Calculations on tetragonal Cs3Pa2Se5F2 in I4/mmm with r2SCAN+rVV10 yield a Vzz(F) of 1.83 ×10²¹ V/m² and a η of the EFG at F of 0.00. With r2SCAN meta-GGA, we obtain for AgGa2S4 in P-42m a Vzz(Ag) of -4.42 ×10²¹ V/m², a η of the EFG at Ag of 0.00, a Vzz(Ga) of 1.25 ×10²¹ V/m², a η of the EFG at Ga of 0.21, a Ga quadrupolar coupling constant CQ (absolute value) of 5.17 MHz and a highest Ga NQR frequency of 2.60 MHz.